Compound	System	Functional	Remark	N 1s chemical shift referenced to the nitrogen atom bonded to 3 H in the free NH3 molecule [eV]
α-cristobalite SiO2(101) with 4.9 single silanols per nm²	N atom (in C8H17N2Ni; bonded to 2 C and Ni; accepting an H bond from O; one of 2 alike) of the adsorbed product of the step O-H* + Ni(iPr-amd)2 → O-Ni(iPr-amd)* + HiPr-amd (iPr-amd = N,N'-diisopropylacetamidinato), coverage 0.61 per nm²	PBEsol ΔSCF on r²SCAN+rVV10 geometries	not checked against measurements; the product may have lower forms	-1.67